Calculated properties

Within DFT (r2SCAN), Li_Hf (4-fold site) in tetragonal hafnium germanide Hf3Ge2 (space group P4/mbm, no. 127) (1/18 substitution) is found to have an a of 7.080 Å, a c of 3.724 Å, an average of the 4 shortest interatomic distances from the doping site of 2.754 Å and a ΔV_atom/V_atom of -0.445 %.

trigonal CsNa2Bi intermetallic (space group P-3m1, no. 164) was studied in hybrid DFT (HSE06), where its a equals 5.607 Å, its c equals 11.75 Å, its density equals 4.026 g/cc, its mean nearest-neighbor separation equals 3.359 Å and its min. internuclear distance equals 3.211 Å.

hexagonal yttrium zinc germanide Y2Zn6Ge3 (space group P-62m, no. 189) was studied in DFT (r2SCAN), where its a equals 7.526 Å, its c equals 3.990 Å, its density equals 6.684 g/cc, its mean nearest-neighbor separation equals 2.578 Å and its min. internuclear distance equals 2.463 Å.

Within DFT (r2SCAN), Sb_Bi in cubic Ag4SnBi intermetallic (space group F-43m, no. 216) (1/4 substitution) is found to have an a of 7.967 Å, an average of the 16 shortest interatomic distances from the doping site of 3.315 Å and a ΔV_atom/V_atom of -0.528 %.

Within r2SCAN+D3(BJ), Sn_Bi in trigonal GeBiTe3 (space group P-31m, no. 162) (1/6 substitution) is found to have an a of 7.333 Å, a c of 7.368 Å, an average of the 6 shortest interatomic distances from the doping site of 3.121 Å and a ΔV_atom/V_atom of -1.787 %.

NiHg4 (space group Im-3m) was studied in DFT (r2SCAN), where its a equals 6.076 Å. Experiment gives it a = 6.016 Å (bcc).

Within DFT (PBEsol), Co_Cu in orthorhombic FeCu2GeSe4 (space group Fmm2, no. 42) (1/8 substitution) is found to have an a of 7.804 Å, a unit cell dimension b of 7.807 Å, a c of 10.97 Å, an average of the 4 shortest interatomic distances from the doping site of 2.303 Å and a ΔV_atom/V_atom of -0.431 %.

Within DFT (r2SCAN), AlB2-type zirconium boride (space group P6/mmm, no. 191) is found to have an a of 3.168 Å, a c of 3.551 Å, a density of 6.073 g/cc, a mean nearest-neighbor separation of 2.069 Å and a min. internuclear distance of 1.829 Å. Experimentally, it has a = 3.169, c = 3.532 Å (C32) and a density of 6.08 g/cm³.

Within DFT (r2SCAN), Sr4AuGa (space group P4/mmm) is found to have an a of 3.892 Å, a c of 14.61 Å, a density of 4.630 g/cc, a mean nearest-neighbor separation of 3.316 Å and a min. internuclear distance of 3.293 Å.

Within DFT (PBEsol), tetragonal IrSn4 intermetallic (space group P4/nbm, no. 125) is found to have an a of 6.334 Å, a c of 5.667 Å, a density of 9.744 g/cc, a mean nearest-neighbor separation of 2.753 Å and a min. internuclear distance of 2.753 Å.

Within DFT (r2SCAN), Pt_Ir in cubic Ta3Ir intermetallic (space group Pm-3n, no. 223) (1/8 substitution) is found to have an a of 5.148 Å, an average of the 12 shortest interatomic distances from the doping site of 2.894 Å and a ΔV_atom/V_atom of 0.153 %.

tetragonal NiRhLa2B2N2 (space group P-4m2, no. 115) was studied in DFT (r2SCAN), where its a equals 3.774 Å and its c equals 7.566 Å.

Within DFT (r2SCAN), Bi_Te (site 2 of 3) in monoclinic Cd3Mg2Se2Te3 (space group Cm, no. 8) (1/9 substitution) is found to have an a of 14.97 Å, a unit cell dimension b of 4.381 Å, a c of 11.06 Å, an average of the 4 shortest interatomic distances from the doping site of 2.849 Å and a ΔV_atom/V_atom of 0.265 %.

Within DFT (r2SCAN), tetragonal silver copper titanium sulfide Ag2CuTiS4 (space group I-42m, no. 121) is found to have an a of 5.457 Å and a c of 11.37 Å.

Within r2SCAN+D3(BJ), O1-nickel(IV) oxide (space group P-3m1, no. 164) is found to have an a of 2.773 Å and a c of 4.393 Å.

Within DFT (r2SCAN), tetragonal Ag9Ga2Sn intermetallic (space group P4/mmm, no. 123) is found to have an a of 4.125 Å and a c of 12.42 Å.

Ge_O (next to 2 Si) in hexagonal Bi2Si3O9 (space group P6_3/m, no. 176) (1/18 substitution) was studied in DFT (PBEsol), where its a equals 6.805 Å, its c equals 10.00 Å and its ΔV_atom/V_atom equals 7.003 %.

Sb_P (site 2 of 3) in tetragonal Ga4BP5 (space group I-4m2, no. 119) (1/25 substitution) was studied in DFT (r2SCAN), where its a equals 3.725 Å, its c equals 26.90 Å, its average of the 4 shortest interatomic distances from the doping site equals 2.449 Å and its ΔV_atom/V_atom equals 1.478 %.

Within DFT (r2SCAN), tetragonal W4Cr5 intermetallic (space group I4/mmm, no. 139) is found to have an a of 8.990 Å and a c of 3.015 Å.

Within DFT (r2SCAN), Lu_Hf in rhombohedral hafnium niobium oxide HfNb3O6 (space group R-3, no. 148) (1/4 substitution) is found to have an a of 8.203 Å, a c of 14.46 Å, an average of the 6 shortest interatomic distances from the doping site of 2.185 Å and a ΔV_atom/V_atom of 0.622 %.

W_Nb (site 1 of 4) in monoclinic Ta2Nb7 intermetallic (space group C2/m, no. 12) (1/28 substitution) was studied in DFT (r2SCAN), where its a equals 13.65 Å, its unit cell dimension b equals 4.673 Å, its c equals 5.451 Å, its average of the 8 shortest interatomic distances from the doping site equals 2.823 Å and its ΔV_atom/V_atom equals -0.401 %.

rhombohedral Mg3Y4Sn intermetallic (space group R-3m, no. 166) was studied in DFT (r2SCAN), where its a equals 5.335 Å and its c equals 26.16 Å.

CaPbOPo (space group P4/nmm) was studied in hybrid DFT (HSE06), where its a equals 4.777 Å, its c equals 9.278 Å, its density equals 7.406 g/cc, its mean nearest-neighbor separation equals 2.555 Å, its avg. NN distance (Pb) equals 2.538 Å and its avg. NN distance (Ca) equals 2.180 Å.

tetragonal NbRhPtZn intermetallic (space group I-4m2, no. 119) was studied in DFT (r2SCAN), where its a equals 3.979 Å and its c equals 7.525 Å.